Calculated properties

rhombohedral BiGaO3 (space group R3c, rhombohedral); rSCAN; calculated smallest direct gap: 3.784 eV
monoclinic Ga3Al2Bi3Sb2 (space group C2, monoclinic); sX-LDA; calculated VBM–CBM gap: 0.00 eV